Computed values

Calculations on Be substituting for Si (BeSi) in α-quartz silicon(IV) oxide (P3_221, no. 154) (charge -1, spin 1/2, about C1 symmetry, nucleus: O with 2 Si at 1.61 to 1.63 Å, 4.8 Å from the atom with the most spin) with hybrid DFT (HSE06) yield an isotropic ¹⁷O HFCC of -7.95 MHz, an A_dip(¹⁷O) (A∥ = A_iso + 2A_dip) of -3.91 MHz, an electric quadrupole interaction constant eQV_zz/h of O-17 of -5.60 MHz, a η_EFG of 0.09, a ∫(ρ↑ − ρ↓) dV over the atom's Voronoi cell of 0.021 electrons and a s contribution to the site's PAW-sphere spin magnetisation of 0.001 electrons.
With hybrid DFT (HSE06), we obtain for Si on Hf's site next to interstitial O in monoclinic HfO2 (P21/c) (charge -1, spin 1/2, about C1 symmetry, nucleus: O with 3 Hf at 2.00 to 2.14 Å and 1 O at 2.26 Å, 3.64 Å from the atom with the most spin) (remark: this charge is never the stable one) an isotropic ¹⁷O HFCC of -5.84 MHz, an A_dip(¹⁷O) (A∥ = A_iso + 2A_dip) of -5.48 MHz, an electric quadrupole interaction constant eQV_zz/h of O-17 of 2.76 MHz, a η_EFG of 0.28, a ∫(ρ↑ − ρ↓) dV over the atom's Voronoi cell of 0.028 electrons and a s contribution to the site's PAW-sphere spin magnetisation of 0.001 electrons.